Simulation summary

crystal	space group	method	result
CsK2Sc(PO4)2	P-3m1, no. 164	r²SCAN	Cs 5p orbital occupancy per atom 5.9; centroid of the occupied Cs 5p PDOS (E_VBM = 0) -6.27 eV; K 3p orbital occupancy per atom 6.0; centroid of the occupied K 3p PDOS (E_VBM = 0) -11.75 eV; Sc 3d orbital occupancy per atom 1.2; centroid of the occupied Sc 3d PDOS (E_VBM = 0) -3.69 eV
Li2GdYF8	I-4, no. 82	r²SCAN	F 2p orbital occupancy per atom 5.6; centroid of the occupied F 2p PDOS (E_VBM = 0) -1.52 eV